Calculations on Al_Ga with added H near the a-Al2O3/a-InGaZnO4 interface (2.6 Å into the amorphous InGaZnO4 from interface 2) with HSE06 (remark: one site in one model) yield a total spin magnetization in charge state +1 of 0.00 Bohr magnetons. Calculations on one Ar atom in glassy As2Se3 (at one cell's lowest site, centred 2.83 Å from the nearest atom of the undisturbed glass, closest contact Ar to Se 3.26 Å) with PBE0-D3(BJ) on r²SCAN+rVV10 geometries (remark: not checked against measurements; a learned potential made the glass) yield an insertion energy (from the gas phase, negative when bound) of -0.03 eV. With r²SCAN+rVV10//rev-vdW-DF2, we obtain for Al(CH3)2Cl adsorbed on Al-terminated Al3Ti(110) precovered with 15.0 F per nm² (1.4 nm² cell) (remark: the same calculation in rev-vdW-DF2 missed its lab check on clean surfaces; the surface itself rearranges; the layer rearranges into a higher form than its reference, and a lower one may exist; the layer has a lower arrangement that the search missed; may include a further rebuilding of the surface) an adsorption energy E_ads (negative = bound) of -1.15 eV. Calculations on the aqueous cleavage of the Si-As bond of SiF3-AsH2 (a cluster model of arsenic-doped silicon) by F⁻ (3 further explicit waters, etchant at 1 mol/L, associative path) with DLPNO-CCSD(T)/CBS//B3LYP-D4 plus ωB97M-V/SMD solvation (remark: this method missed its lab check; the change with temperature is unreliable) yield a log10 of the Eyring rate constant per bond (s⁻¹) at 80 °C and 1 M etchant of 5.6. Calculations on the reaction Mg-O + HF → Mg-F + H-O of one molecule with one Mg-O bond in glassy CaMgSi2O6 (at one 2.14 Å bond picked as typical, with the attacked Mg bonded to 4 O, and the leaving O to 1 Si and 3 Mg at angles of 88°, 116° and 133° to the bond) with r²SCAN+rVV10 (remark: this method missed its lab check on reaction energies; a learned potential made the glass; other bonds change too; the search is unsure in glasses with a metal; the molecule falls apart with no barrier) yield a Gibbs free energy of reaction at 25 °C with each gas at 1 bar of -0.37 eV, a Gibbs free energy of reaction at 400 °C with each gas at 1 bar of 0.22 eV and a Gibbs free energy of reaction at 900 °C with each gas at 1 bar of 0.98 eV. With HSE06+D3(BJ)//r²SCAN+rVV10, we obtain for Sn_2 on clean β-Si3N4(0001) (lowest form found, unreacted with the surface) (remark: the same calculation in r2SCAN+rVV10 missed its lab check; the surface is metastable, as it has a lower form) an island binding energy per atom with respect to well-separated adatoms (> 0 if bound) of 0.26 eV, a binding energy of one atom to the rest of the adsorbed cluster, relative to an isolated adatom (positive if bound) of 0.52 eV and a mean adsorption energy per atom relative to free atoms (positive = exothermic) of 4.40 eV. With r2SCAN, we obtain for CdTe (F-43m) with I replacing 3.12% of the Te atoms (4.5×10²⁰ cm⁻³) (periodic array of neutral dopants, at the undoped r2SCAN+rVV10 lattice, no spin-orbit coupling) (remark: not checked against measurements) a ratio of doped to pristine band group velocity at the Fermi level, with supercell folding corrected for of 0.99, an unfolded spectral weight at the Fermi level of 98 %, a projection of the band onto I atoms at the Fermi surface of 1.6 % and a projected weight of the undoped band on the atom to be replaced, at the Fermi surface of 1.7 %. Calculations on a Nb atom (in Cl2Nb; bonded to 2 Cl, and to 4 Mo of the surface) of reacted NbCl5 (split into Cl2Nb (on Mo) and 3 × Cl (on Mo)) on pristine molybdenum (110) substrate (coverage 0.89 per nm²) with r²SCAN on r²SCAN+rVV10 geometries (remark: other products may be lower) yield an initial-state Bader charge of Nb (no core hole) of 1.01 e, a Bader atomic charge q(Nb) in the core-hole final state, hole charge counted of 0.59 e and a number of electrons gained by the adsorbate on core-hole formation from Bader analysis, which overestimates the charge transfer of 1.34. With HSE06 on r²SCAN geometries, we obtain for an O atom (bonded to 1 In, 1 Ga and 1 Zn; 3.16 Å from the defect) at an O vacancy (charge +2; the missing O was bonded to 2 Ga and 2 Zn; nearest metals Ga at 2.1 Å, Zn at 2.2 Å, Zn at 2.5 Å, Ga at 2.6 Å and Ga at 3.4 Å) in amorphous InGaZnO_x (In/Ga/Zn molar ratio 1/2/1) (remark: such values missed their lab check; a learned potential made the glass) a ¹⁷O quadrupole coupling constant (C_Q) of 4.29 MHz. With ωB97M-V//ωB97X-D3(BJ), we obtain for the gas-phase protolysis PtH3F3 + H2 → PtH4F2 + HF (remark: this method missed its lab check on transition metals' reaction enthalpies; a species has a lower, rearranged form; strong spin-orbit coupling is left out; a species is a high-lying triplet, not what would really form) a molar reaction enthalpy ΔrH at T = 298 K of -112.5 kJ mol⁻¹, a ΔG of reaction at 100 °C and 1 bar of -122.6 kJ mol⁻¹, a ΔG of reaction at 200 °C and 1 bar of -125.1 kJ mol⁻¹, a ΔG of reaction at 300 °C and 1 bar of -127.5 kJ mol⁻¹ and a ΔG of reaction at 400 °C and 1 bar of -129.8 kJ mol⁻¹. Calculations on the transition state for protolytic elimination of HF from IrF6 + CH3C(O)OH to form Ir(CH3C(O)O)F5 in the gas phase (quartet path) with ωB97X-D3(BJ) yield an absolute value of the imaginary frequency of 152 1/cm, a sum of Hirshfeld atomic charges Σq over the fragment from reactant 1 of -0.37 e and a net spin population on the first reactant fragment of 1.99. Calculations on vacancy-mediated Rh diffusion in cubic CoSi2 (cobalt silicide) (Fm-3m) (starting from Rh on Si's site and a vacancy of Si, whose lowest pair has Rh moved to Co's site, rich limits set by the pure elements or spontaneous vacancies, ignoring other compounds) with PBEsol on r²SCAN geometries (remark: the same calculation in r2SCAN missed its lab check; an upper bound; a lower path may be missing; diffusion in real samples may be far faster) yield an activation energy of diffusion with equilibrium vacancies, Co-rich of 3.03 eV and an activation energy of diffusion with equilibrium vacancies, Si-rich of 3.90 eV. With r2SCAN, we obtain for the N–vacancy complex in cubic Ta (Im-3m) (vacancies in equilibrium, under 1 bar each of NH3 and H2, if no compound forms) (remark: not checked against measurements) a log₁₀ solubility of N (N/host atomic ratio) at 100 °C of -3.9. Calculations on the (Zr_Al + O_N) complex in w-AlN (charge -2, atom: Al with 1 O at 1.86 Å and 3 N at 1.93 to 1.97 Å, 1.9 Å from the defect) with r2SCAN yield a ground-state partial charge on aluminum from Bader analysis of 2.19 e and a defect-induced change in the Bader charge on aluminum of -0.21 e. Calculations on gaseous Rh((CH3)3CNH)Cl2 with PBE0-D3(BJ)//ωB97X-D3(BJ) (remark: a ground state's spin is unsure) yield a S–T gap (E_singlet − E_triplet) of -5.6 kJ mol⁻¹. With optB88-vdW//rev-vdW-DF2, we obtain for the surface reaction CH3NCH_ads → CH3NC_ads + H_ads on RuAl(110), Al/Ru termination (remark: not checked against measurements) a reaction energy relative to isolated adsorbed species, without coadsorbate interactions of 0.00 eV.